compound	symmetry	case	method	remark	substitution energy [eV]
Sr3Al2As4	C2/c	Cd substituting for Al, 1 in 8	r2SCAN	-	1.50
MgCa4Ba	P4/mmm	tin replacing magnesium (Sn_Mg), 1/4 substitution	r2SCAN	-	-1.62
Cu3Sr2O5	Cmmm	lutetium replacing strontium (Lu_Sr), 1/8 substitution	MACE-MPA-0 (machine-learned potential)	-	-2.25
CuAuSrGe2	I-4m2	aluminum replacing germanium (Al_Ge), 1/10 substitution	r2SCAN	-	-0.04
MgHgZn2S4	I-42m	Sb substituting for S, 1 in 16	PBEsol	doubtful	2.72
Zr3C2Sn	P63/mmc	Hf substituting for Zr (3-fold site), 1 in 18	PBEsol	-	0.05
MgCdZn2Te4	Amm2	Ga substituting for Zn, 1 in 8	r2SCAN+SOC	doubtful: it includes the strain energy of another functional's geometry	1.20
Ge5Si9C2	Pm	In substituting for Si (site 4 of 9), 1 in 18	PBEsol	-	1.21
Al3Au8	R-3c	lead replacing aluminum (Pb_Al) (site 3 of 3), 1/12 substitution	SevenNet-l3i5 (machine-learned potential)	-	1.18
CaTi2O4-type magnesium aluminate	-	phosphorus replacing magnesium (P_Mg), 1/10 substitution	PBEsol	-	6.39
Nb2Mn3Pt	R-3m	Au substituting for Pt, 1 in 4	mBEEF	doubtful: it includes the strain energy of another functional's geometry	1.35
Co2AgS4	I41/amd	P substituting for S, 1 in 16	HSE06	-	0.77
Pt7Ba3B2	C2/m	carbon replacing boron (C_B), 1/6 substitution	PBEsol	-	2.25
MgLiCsS2	C2/m	tellurium replacing sulfur (Te_S) (5-fold site), 1/12 substitution	PBEsol+D3(BJ)	doubtful: it includes the strain energy of another functional's geometry	1.82
CaZnPtGe2	I-4m2	Cd substituting for Ca, 1 in 5	PBEsol	-	2.68
Sn3Pd12Ta	P4/mmm	antimony replacing tin (Sb_Sn) (site 2 of 2), 1/6 substitution	GAM	doubtful: it includes the strain energy of another functional's geometry	0.63
NbSiSb	P4/nmm	gallium replacing antimony (Ga_Sb), 1/8 substitution	r2SCAN	-	0.12
TiS (titanium monosulfide)	P63/mmc	antimony replacing titanium (Sb_Ti), 1/18 substitution	r2SCAN	-	5.48
La2Rh4ZnGa3	P-4m2	Al substituting for Zn, 1 in 4	r2SCAN	-	-0.72
Rh4RuV3	Amm2	titanium replacing vanadium (Ti_V) (site 1 of 3), 1/12 substitution	SevenNet-0 (machine-learned potential)	-	-0.92
Sn2Rh2Sr	Cmme	indium replacing tin (In_Sn) (5-fold site), 1/12 substitution	r2SCAN+SOC	doubtful: it includes the strain energy of another functional's geometry	0.43
Pt6TiMg	P4/mmm	niobium replacing titanium (Nb_Ti), 1/4 substitution	r2SCAN	-	0.68
Zn5Au7La	C2	indium replacing gold (In_Au) (next to 9 Au, 1 La and 4 Zn), 1/14 substitution	PBEsol	-	0.00
PtSn3S5Te3	Cm	bismuth replacing tin (Bi_Sn) (site 1 of 3), 1/6 substitution	optB88-vdW	doubtful: it includes the strain energy of another functional's geometry	0.60
CaTiSb2	R-3m	Nb substituting for Ti, 1 in 7	PET-OMAD-S (machine-learned potential)	-	1.00
TeSe2	C2	aluminum replacing tellurium (Al_Te), 1/8 substitution	LDA	doubtful: it includes the strain energy of another functional's geometry	-1.45
chalcopyrite copper aluminum ditelluride	-	nickel replacing copper (Ni_Cu), 1/8 substitution	vdW-DF2	doubtful: it includes the strain energy of another functional's geometry	0.65
AuCu	P-3m1	Ag substituting for Cu, 1 in 18	SevenNet-l3i5 (machine-learned potential)	-	-0.01
IrFe3Sc2	R-3m	manganese replacing iron (Mn_Fe), 1/12 substitution	HSE06	doubtful: it includes the strain energy of another functional's geometry	0.91
blue gold (In2Au)	-	vanadium replacing gold, 1/8 substitution	HSE06	-	1.36
ZnO2	Pa-3	Pb substituting for Zn, 1 in 16	r2SCAN	-	2.16
Ta3Ti5C4	R3m	hafnium replacing titanium (Hf_Ti) (site 1 of 3), 1/20 substitution	r2SCAN	-	0.19